Calculated properties

tetragonal VRh₂O₆ in P4₂/mnm | PBE+U | total magnetic moment per atom 0.0 μB per atom
ilmenite-type manganese metastannate | PBE0 | total magnetic moment per atom 0.0 μB per atom
Ni3Fe in C2/m | DFT-PBEsol | total magnetic moment per atom 1.1 μB per atom [measured: Ni3Fe (Cu3Au type, Pm-3m): saturation moment per atom = 1.2 μB (0 K, ordered state)]
hexagonal CrMnZnAl₉ in P-6m2 | DFT-PBE | total magnetic moment per atom 0.2 μB per atom
hcp Co in P63/mmc | DFT-PBEsol | total magnetic moment per atom 1.5 μB per atom [measured: saturation moment per atom = 1.72 μB (bulk)]
orthorhombic WFe in Cmmm, +1% uniaxial strain along [001] | revPBE | total magnetic moment per atom 0.0 μB per atom
orthorhombic WTi₂VO₈ in Pmmm | DFT-PBEsol | total magnetic moment per atom 0.2 μB per atom
V4CN3 in Cmmm, on the lattice of Nb4CN3 | DFT-PBE (remark: doubtful) | total magnetic moment per atom 0.1 μB per atom
trigonal TiPbCSn in P3m1 | DFT-PBEsol | total magnetic moment per atom 0.3 μB per atom
cubic ErHF in F-43m, at 12 GPa | PW91+U | total magnetic moment per atom 0.7 μB per atom
FeCoAl2As2 in R-3m, +1% biaxial strain in the (11-20) plane | DFT-PBE | total magnetic moment per atom 0.1 μB per atom
CoCuSnBi in P3m1, on the lattice of AuCuSnBi | DFT-PBE | total magnetic moment per atom 0.1 μB per atom